DFT results

| Formula | Space group | Case | Theory | Remark | Result | expt. |
|---|---|---|---|---|---|---|
| Ca2Zn2As3 | C2/m | electrons | HSE06 + SOC | - | thermopower at 600 K for a doping level of 1e+18 cm⁻³ -541 uV/K; thermopower at 600 K for a doping level of 1e+19 cm⁻³ -346 uV/K; thermopower at 600 K for a doping level of 1e+20 cm⁻³ -164 uV/K; thermopower at 600 K for a doping level of 1e+21 cm⁻³ -32 uV/K | - |
| RuLiCs2Cl6 | P-3m1 | - | r2SCAN+rVV10 | - | average phonon frequency of the Cs atoms 56 cm^-1; average phonon frequency of the Li atoms 263 cm^-1; average phonon frequency of the Ru atoms 189 cm^-1; average phonon frequency of the Cl atoms 173 cm^-1 | - |
| NiBa2Te4O10Cl2 | P-1 | - | r2SCAN+U | - | average phonon frequency of the Ba atoms 96 cm^-1; average phonon frequency of the Ni atoms 207 cm^-1; average phonon frequency of the Te atoms 176 cm^-1; average phonon frequency of the Cl atoms 145 cm^-1; average phonon frequency of the O atoms 412 cm^-1 | - |
| SnCdAg2S4 | Pm | - | HSE06 + SOC | - | intrinsic carrier concentration ni at T = 300 K 2e+15 cm^-3; intrinsic carrier concentration ni at T = 600 K 4e+17 cm^-3; intrinsic carrier concentration ni at T = 900 K 3.3e+18 cm^-3 | - |
| OsLi4H6 | R-3c | - | DFT (r2SCAN) | - | F_vib including zero-point energy at 50 K 131 meV atom⁻¹; F_vib including zero-point energy at 100 K 130 meV atom⁻¹; F_vib including zero-point energy at 200 K 124 meV atom⁻¹; F_vib including zero-point energy at 298 K 113 meV atom⁻¹; F_vib including zero-point energy at 600 K 54 meV atom⁻¹; F_vib including zero-point energy at 1000 K -71 meV atom⁻¹ | - |
| GeSi2S6 | C2/c | at 300 K | DFT (r2SCAN) | - | median mean free path of heat-carrying phonons 37 nm; median group velocity of heat-carrying phonons 2.5 km s⁻¹; median τ of heat-carrying phonons 14 ps | - |
| CrCuAgF6 | C2/c | - | r2SCAN+U | - | mean onsite force constant of the silver atoms 57 N/m; mean onsite force constant of the copper atoms 216 N/m; mean onsite force constant of the chromium atoms 444 N/m; mean onsite force constant of the fluorine atoms 123 N/m | - |
| pyrochlore Ca2Sb2O7 | - | - | DFT (r2SCAN) | - | highest polar longitudinal optical phonon frequency 780 cm^-1 | - |
| V5K3O14 | P31m | - | DFT (r2SCAN) | - | energy above hull (E_hull) 0.0 meV atom⁻¹; cohesion energy 5.53 eV per atom; mass per unit volume 3.02 g/cm3 | - |
| MoY2Ba3O9 | P-3m1 | - | DFT (r2SCAN) | has imaginary modes; without LO-TO splitting | highest Γ-point phonon frequency 802 cm^-1 | - |
| AlMoO4 | Cmmm | - | r2SCAN+U | - | percent a-axis strain at 1% volumetric strain 0.31; axial strain εb (%) at a volume strain of 1% 0.32; axial strain εc (%) at a volume strain of 1% 0.37 | - |
| CoP2O6 | C2/c | at 600 K | r2SCAN+U | - | phonon frequency at 50% of cumulative κ_lat (grain size 100 nm) 123 cm^-1; phonon frequency at 90% of cumulative κ_lat (grain size 100 nm) 740 cm^-1 | - |
| Ba2MgSnS5 | Cmc21 | at 300 K | r2SCAN+rVV10 | - | phonon thermal conductivity 1.0 W/(m·K); phonon thermal conductivity of the isotopically pure crystal 1.0 W/(m·K); phonon thermal conductivity κph in grains of size 100 nm 0.87 W/(m·K); lattice thermal diffusivity 0.69 mm²/s; volumetric specific heat at constant volume 1.48 MJ/(m³ K); Cv-weighted anharmonic phonon linewidth as % of frequency 4.2 | - |
| Mg3V2O8 | R-3m | - | DFT (r2SCAN) | - | low-frequency dielectric constant 8.7 | Mg3V2O8 (Cmce): static permittivity = 7.9 (ceramic, microwave frequency, sintered at 950 C) |
| Bi2SrBa2 | Cmc2_1 | - | HSE06 + SOC | - | relaxation-time-normalized electrical conductivity of the undoped crystal at 600 K 0.00073 ×10¹⁸ per Ω m s; relaxation-time-normalized electrical conductivity of the undoped crystal at 900 K 0.023 ×10¹⁸ per Ω m s | - |
| GeTa2O6 | Cc | - | DFT (r2SCAN) | - | elastic tensor component C46 14.6 GPa | - |
| KMnP | P4/nmm | - | DFT (r2SCAN) | - | rms vibrational amplitude of potassium in the c direction at 298 K 0.126 angstrom; rms displacement of K perpendicular to c at 298 K 0.124 angstrom; rms vibrational amplitude of manganese in the c direction at 298 K 0.107 angstrom; rms displacement of Mn perpendicular to c at 298 K 0.089 angstrom; rms vibrational amplitude of phosphorus in the c direction at 298 K 0.107 angstrom; rms displacement of P perpendicular to c at 298 K 0.090 angstrom | - |
| In3AuO6 | P-1 | - | DFT (r2SCAN) | - | nearest-neighbour Au–O distance 2.00 angstrom; nearest-neighbour In–O distance 2.14 angstrom | - |
| LiH2AsO4 | Pna2_1 | electrons as charge carriers | r2SCAN + SOC | - | maximum S²σ/τ at 300 K 3.2 ×10¹⁰ W/(m K² s); maximum S²σ/τ at 600 K 8.7 ×10¹⁰ W/(m K² s); maximum S²σ/τ at 900 K 16 ×10¹⁰ W/(m K² s) | - |
| Zn4Se3S | P-43m | inner-shell 2p3/2 electrons of S atoms | hybrid DFT (HSE06) | - | core-level binding energy referenced to the VBM 160.62 eV | - |
| gamma-TeO2 | - | electrons as charge carriers | r2SCAN + SOC | - | peak τ-scaled power factor σS²/τ at 300 K under the constraint abs(S) ≥ 100 μV K⁻¹ 8.2 ×10¹⁰ W/(m K² s) | - |
| CuYTe2 | P3m1 | - | r2SCAN+rVV10 | - | F_vib including zero-point energy at 50 K 21 meV atom⁻¹; F_vib including zero-point energy at 100 K 15 meV atom⁻¹; F_vib including zero-point energy at 200 K -12 meV atom⁻¹; F_vib including zero-point energy at 298 K -49 meV atom⁻¹; F_vib including zero-point energy at 600 K -210 meV atom⁻¹; F_vib including zero-point energy at 1000 K -482 meV atom⁻¹ | - |
| ErS2 | P4/nmm | - | r2SCAN + SOC | The undoped crystal's own electrons and holes change the coefficient by 10 μV/K or more up to 10²⁰ per cm³ at 300 K, up to 10²¹ at 600 K and up to 10²¹ at 900 K, and the second set's often at heavier doping and lower temperature too. Those values hang on the overlap, and on giving electrons and holes the same relaxation time. r2SCAN can close a real gap | Seebeck coefficient at zero doping and T = 300 K 1 uV/K; Seebeck coefficient at zero doping and T = 600 K 1 uV/K; Seebeck coefficient at zero doping and T = 900 K 1 uV/K | - |
| Sn2PtFeNb2 | I-42d | - | DFT (r2SCAN) | - | phonon cut-off frequency ν_max 312 cm^-1; highest LO phonon frequency at Γ 312 cm^-1; phonon band centre 178 cm^-1; Debye temperature from the mean phonon frequency 341 K; largest phonon band gap 0 cm^-1; E_ZPE 33.0 meV atom⁻¹ | - |
| GaCa3N3 | Cmcm | at 600 K | DFT (r2SCAN) | - | phonon frequency at 50% of cumulative κ_lat (grain size 100 nm) 90 cm^-1; phonon frequency at 90% of cumulative κ_lat (grain size 100 nm) 320 cm^-1 | - |
| InTeSe | P21/c | - | r2SCAN+rVV10 and r2SCAN | - | vibrational frequency with the highest IR intensity 177 cm^-1; integrated molar absorption coefficient of the strongest IR band 115 km/mol; total integrated IR intensity 499 km/mol; highest polar longitudinal optical phonon frequency 198 cm^-1 | - |
| TiCu2Ag2S4 | I-42m | - | DFT (r2SCAN) | - | phonon cut-off frequency ν_max 445 cm^-1; highest LO phonon frequency at Γ 445 cm^-1; phonon band centre 192 cm^-1; Debye temperature from the mean phonon frequency 369 K; largest phonon band gap 104 cm^-1; E_ZPE 35.8 meV atom⁻¹ | - |
| L10 PdFe | - | - | DFT (r2SCAN) | - | mean linear expansion coefficient α at 100 K 10.2 10⁻⁶/K; mean linear expansion coefficient α at 200 K 13.5 10⁻⁶/K; mean linear expansion coefficient α at 300 K 14.4 10⁻⁶/K; mean linear expansion coefficient α at 400 K 14.7 10⁻⁶/K; mean linear expansion coefficient α at 500 K 15.0 10⁻⁶/K; mean linear expansion coefficient α at 700 K 15.2 10⁻⁶/K | - |
| Mg4P6N12Te | I-43m | holes | r2SCAN + SOC | - | thermopower at 300 K for a doping level of 1e+18 cm⁻³ 650 uV/K; thermopower at 300 K for a doping level of 1e+19 cm⁻³ 452 uV/K; thermopower at 300 K for a doping level of 1e+20 cm⁻³ 260 uV/K; thermopower at 300 K for a doping level of 1e+21 cm⁻³ 103 uV/K | - |
| Ga2GeTe4 | I-4 | - | hybrid DFT (HSE06) | - | high-frequency dielectric constant 10.5; refractive index 3.24; birefringence 0.295; reflectivity below the band gap 0.279; high-frequency polarizability α∞ 41.9 Å³ per formula unit | - |
| Y2GeO5 | Pnma | free holes | HSE06 + SOC | - | maximum S²σ/τ at 300 K 28 ×10¹⁰ W/(m K² s); maximum S²σ/τ at 600 K 35 ×10¹⁰ W/(m K² s); maximum S²σ/τ at 900 K 35 ×10¹⁰ W/(m K² s) | - |
| FeCs4O3 | P-1 | at 300 K | r2SCAN+U+rVV10 | - | cutoff frequency for 50% of the phonon heat transport 25 cm^-1; cutoff frequency for 90% of the phonon heat transport 86 cm^-1 | - |